Calculations on L11 NiCu (R-3m) with TPSS yield an electronic density of states near the Fermi level (within about 0.4 eV) of 1.083 states/eV per atom.
With GGA-PBE, we obtain for substitutional nitrogen on the oxygen site (site 3 of 3) in O8Ru3Ti (Cmmm, No. 65) (1 of 16 replaced) an electronic density of states near the Fermi level (within about 0.4 eV) of 0.572 states/eV per atom.
Calculations on C4VZr3 (Pm-3m, No. 221) with optB88-vdW yield an electronic density of states near the Fermi level (within about 0.4 eV) of 0.399 states/eV per atom.
With optB88-vdW, we obtain for NbSi4W (C2/m, No. 12) an electronic density of states near the Fermi level (within about 0.4 eV) of 0.266 states/eV per atom.
With r²SCAN, we obtain for Co3Ge5Ni5Si3 (Pm, No. 6) an electronic density of states near the Fermi level (within about 0.4 eV) of 0.313 states/eV per atom.
Calculations on Zn substituting for Ga (site 2 of 4) in Ga4N3P (P3m1) (1 in 16) with r²SCAN yield an electronic density of states near the Fermi level (within about 0.4 eV) of 0.048 states/eV per atom.
With revTPSS, we obtain for Bi2HfNi2Sr (R3m, No. 160) an electronic density of states near the Fermi level (within about 0.4 eV) of 0.240 states/eV per atom.
Calculations on B2 AlRu (Pm-3m) with GGA-PBE yield an electronic density of states near the Fermi level (within about 0.4 eV) of 0.759 states/eV per atom.
With rSCAN, we obtain for a neutral interstitial boron atom in C15 Mo2Zr (simulation box of 24 atoms) an electronic density of states near the Fermi level (within about 0.4 eV) of 0.612 states/eV per atom.
With r²SCAN, we obtain for a neutral Cu vacancy in Mg6CuSb (Amm2) (32-atom cell) an electronic density of states near the Fermi level (within about 0.4 eV) of 0.333 states/eV per atom.
With optB88-vdW, we obtain for HfN4Zr3 (Cmmm, No. 65) an electronic density of states near the Fermi level (within about 0.4 eV) of 0.326 states/eV per atom.
With vdW-DF-cx, we obtain for a neutral S-on-W antisite in TaWS4 (P-3m1) (36-atom cell) (remark: doubtful) an electronic density of states near the Fermi level (within about 0.4 eV) of 0.421 states/eV per atom.